First-principles data

Σ = 3 (112)/[1-10] symmetric tilt boundary in CsCl-structured IrAl, boundary-normal tension at 0 K under lateral constraint, 40-site bicrystal (narrowest 4.2 Å across), GB-to-GB distance 12 Å, 450 eV cutoff energy, strain relative to the clean cell's length / r2SCAN / distance between the Ir-Ir neighbours that the load stretches most (at the highest stress) 3.19 Å / radius of the largest void, to the nearest nucleus (at the highest stress) 2.0 Å / largest lateral slip between neighbouring atoms (at the highest stress) 0.1 Å
TiC (space group Fm-3m), helium at an interstitial site (He_i), He_C plus the displaced C atom, 1 bar He atmosphere, compound formation excluded / PBEsol on rescaled r2SCAN geometries (remark: not checked against measurements) / log10 of the solubility in He atoms per host atom (100 °C) -66.3 / log10 of the solubility in He atoms per host atom (400 °C) -38.9 / log10 of the solubility in He atoms per host atom (800 °C) -26.2
lone Pd ad-atom on Nb(110) / RPBE (remark: the same calculation in r2SCAN+rVV10 missed its lab check on metal adatoms) / adsorption energy from the free atom (negative if bound) -3.993 eV
amorphous In-Ga-Zn oxide (In:Ga:Zn = 3:1:1), Zn atom (with a share of the trapped electrons; neighbours O at 1.96, 1.97 and 2.18 Å; nearest metal Zn at 2.51 Å; 1.55 Å from the defect) at an O vacancy with one H 2.1 Å away (charge -1; as H on metal; the missing O was bonded to 1 In and 3 Zn; the metals nearest to the vacant site are Zn at 1.6 Å, Zn at 1.9 Å, In at 2.0 Å, Zn at 2.7 Å and Zn at 3.3 Å) / r2SCAN ΔSCF (remark: not checked against measurements; a learned potential made the glass; it may ionize in a larger cell; metals trap two of the electrons, and in HSE06 such forms are almost never as stable as charge +1; without the cell's charged background, about 0.2 eV higher per unit of positive charge) / core-level Zn 2p binding-energy shift (relative to its element's mean in the defect-free film) 0.01 eV
amorphous In-Ga oxide (In:Ga = 1:5), O atom (bonded to 2 Ga; 2.85 Å from the defect) at an O vacancy holding one H (charge -1; as H on metal; the missing O was bonded to 3 Ga; nearest metals Ga at 1.8 Å, Ga at 1.8 Å, Ga at 2.0 Å, Ga at 3.3 Å and Ga at 3.6 Å) / r2SCAN (remark: such values missed their lab check; a learned potential made the glass; metals trap two of the electrons, and in HSE06 such forms are almost never as stable as charge +1) / quadrupole coupling C_Q of ¹⁷O -6.91 MHz / field-gradient asymmetry η 0.24
β-Si3N4(0001) with 6.0 NH2 and 6.0 NH per nm², reaction N-H* + Al(NMe2)3 → N-Al(NMe2)2* + HNMe2 (first ligand exchange), 1.50 nm² cell / r2SCAN+rVV10 / highest occupied level of the slab (before the step, relative to vacuum) -4.24 eV / lowest unoccupied level of the slab (before the step, relative to vacuum) -0.54 eV / change in the cell's outward dipole (at the transition state, from the surface before the step) -0.31 e Å
diamond cubic Si, gold at a substitutional site adjacent to indium at a substitutional site (Au_Si–In_Si), charge -1, spin 1/2, about Cs symmetry, nucleus: Si with 4 Si at 2.36 Å, 3.82 Å from the atom with the most spin, mean of 2 alike / PBEsol on HSE06 geometries / net spin on the atom (in its Voronoi cell) 0.028 electrons
the reaction HCOOH* → COOH* + H* on Ru(0001) precovered with 2.9 PF3 per nm², 1.02 nm² cell / rev-vdW-DF2 (remark: not checked against measurements) / reaction energy (each species adsorbed separately) -0.62 eV